First-principles data

a TiN(111)/t-ZrO2(100)/TiN(111) capacitor (P42/nmc film, N-terminated electrodes) under short-circuit boundary conditions (8-cation-layer film on the polar-phase lattice, indexed pseudocubically, 4-fold axis in the plane parallel to the polar phase's long axis, rock-salt TiN coherently strained to the film, sharp interfaces, monodomain) was studied in PBEsol on r2SCAN+rVV10 geometries (remark: not checked against measurements; an electrode reconstructed), where its magnitude of the film's internal electric field along the surface normal equals 0.1 MV/cm.

a shorted capacitor of polar (Pca21) ZrO2 (001) between Ta-ended TaC(111) electrodes (8 cation planes thick, rock-salt TaC strained to fit the film, abrupt single-domain model, polarization counted from cubic fluorite) was studied in RPBE on r2SCAN+rVV10 geometries (remark: not checked against measurements), where its internal electric field along the film normal (positive along the polarization) equals 4.3 MV/cm.

Within RPBE on r2SCAN+rVV10 geometries, an MFM capacitor at V = 0 (film: Pca21 Hf0.5Zr0.5O2 (001), both electrodes: Mo (110)) (8 cation planes thick, ordered alloy, bcc Mo strained to fit the film, abrupt single-domain model, polarization counted from cubic fluorite, with W in place of all the outermost cations and 1 O added for each outermost cation at its top interface, polarized away from the top interface) (remark: not checked against measurements; the film became distorted at an interface) is found to have an internal electric field along the film normal (positive along the polarization) of -5.1 MV/cm.

a ferroelectric Pca2_1 Hf0.5Zr0.5O2(001) film sandwiched between O-terminated IrO2(100) electrodes under short-circuit conditions (8 cation planes thick, ordered alloy, rutile IrO2 strained to fit the film, abrupt single-domain model, polarization counted from cubic fluorite, with 1/2 N added for each outermost cation at its top interface, polarized away from the top interface) was studied in PBEsol on r2SCAN+rVV10 geometries (remark: not checked against measurements; an electrode reconstructed), where its internal electric field along the film normal (positive along the polarization) equals -7.2 MV/cm.

an MFM capacitor at V = 0 (film: Pca21 Hf0.5Zr0.5O2 (111), both electrodes: Ru (0001)) (6 cation planes thick, ordered alloy, hcp Ru strained to fit the film, abrupt single-domain model, polarization counted from cubic fluorite, with Ge in place of all the outermost cations at its top interface, polarized away from the top interface) was studied in r2SCAN+rVV10 (remark: not checked against measurements), where its internal electric field along the film normal (positive along the polarization) equals -3.0 MV/cm.

Within TASK on r2SCAN+rVV10 geometries, wurtzite Al0.67Sc0.33N(0001) sandwiched between short-circuited Ru(0001) electrodes (8 cation planes thick, ordered alloy with zigzag chains of the rarer cation, hcp Ru strained to fit the film, abrupt single-domain model, with 1 N added for each outermost cation at its top interface, polarized toward the top interface) (remark: not checked against measurements) is found to have an internal electric field along the film normal (positive along the polarization) of 2.8 MV/cm.

ferroelectric t-BaTiO3(001) (P4mm) between (001)-oriented platinum plates with no voltage across them (single-domain BaO-terminated slab at -3% biaxial misfit strain, 17 cation layers thick, fcc Pt constrained to the slab's in-plane lattice, abrupt contacts) was studied in RPBE on r2SCAN+rVV10 geometries (remark: not checked against measurements), where its internal electric field along the film normal (positive along the polarization) equals 0.8 MV/cm.

a short-circuited RuAl(110)/Hf0.5Zr0.5O2(001)/RuAl(110) capacitor with a ferroelectric Pca2_1 film (8 cation planes thick, ordered alloy, CsCl-type RuAl strained to fit the film, abrupt single-domain model, polarization counted from cubic fluorite, with 1/2 O removed and 1/2 N added for each outermost cation at its top interface, polarized toward the top interface) was studied in LDA on r2SCAN+rVV10 geometries (remark: not checked against measurements), where its internal electric field along the film normal (positive along the polarization) equals 0.2 MV/cm.

Within TASK on r2SCAN+rVV10 geometries, ferroelectric t-PbTiO3(001) (P4mm) between (001)-oriented rhodium plates with no voltage across them (16 cation layers, TiO2 below, PbO above, fcc Rh lattice-matched to the film, abrupt interfaces, monodomain, polarization oriented toward the top interface) (remark: not checked against measurements) is found to have an internal electric field along the film normal (positive along the polarization) of -0.2 MV/cm.

Within PBEsol on r2SCAN+rVV10 geometries, FE Hf0.5Zr0.5O2(001) (Pca2_1) between Si-terminated CoSi2(001) plates with no voltage across them (8 cation planes thick, ordered alloy, fluorite-type CoSi2 strained to fit the film, abrupt single-domain model, polarization counted from cubic fluorite, with 1 O added for each outermost cation at its top interface, polarized toward the top interface) (remark: not checked against measurements; the electrode is strained by up to 5.1%; an electrode reconstructed) is found to have an internal electric field along the film normal (positive along the polarization) of -1.5 MV/cm.

Within r2SCAN+rVV10, a ferroelectric Pca2_1 Hf0.5Zr0.5O2(001) film sandwiched between N-terminated MoN(0001) electrodes under short-circuit conditions (film thickness 8 cation planes, chemically ordered alloy, NiAs-structured MoN strained in-plane to match the film, atomically sharp interfaces, single-domain state, P measured from cubic fluorite) (remark: not checked against measurements; the electrode is strained by up to 8.1%; an electrode reconstructed) is found to have an internal electric field along the film normal (positive along the polarization) of 3.9 MV/cm.

a shorted capacitor of polar (Pca21) Hf0.5Zr0.5O2 (001) between Ti-ended TiN(111) electrodes (8 cation planes thick, ordered alloy, rock-salt TiN strained to fit the film, abrupt single-domain model, polarization counted from cubic fluorite, with Ru in place of the metal of the electrode's first plane at its top interface, polarized toward the top interface) was studied in TASK on r2SCAN+rVV10 geometries (remark: not checked against measurements), where its internal electric field along the film normal (positive along the polarization) equals 9.5 MV/cm.